Simulation summary

Formula	Symmetry	Functional	C33 [GPa]	C44 [GPa]	Poisson's ratio from the Hill-averaged bulk and shear moduli	Aggregate compressional wave velocity VP [km/s]	Transverse sound velocity vt of the polycrystalline aggregate [km/s]	θD from the mean sound velocity [K]
Ba2SrSi6	P-3m1, #164	PBEsol	71.68	52.14	0.232	5.175	3.057	350.2